Calculated properties

Crystal	Case	Theory	Remark	Dopant segregation energy from the center of the film (negative when segregation is favored) [eV per Ti]
freestanding (001)-oriented antipolar Pbca HfO2 thin film with a thickness of 6 cation layers	indexed on a 10.0 × 5.2 × 5.0 Å cell, clean surfaces, 1 Ti substituting for Hf per 52 Å² cell, dopants in the surface cation layer	r²SCAN+rVV10	this method missed its lab check	-1.098